Calculated properties

PBEsol run on scheelite-type PbWO4 (I41/a), started as C2/c finished: static dielectric constant = 22.7; vs lab value: static permittivity 21.4 (ceramic, microwave frequency)
BEEF-vdW run on W2IrRh (Cmmm) (remark: doubtful) finished: mean Fermi velocity = 6.596 10⁵ m/s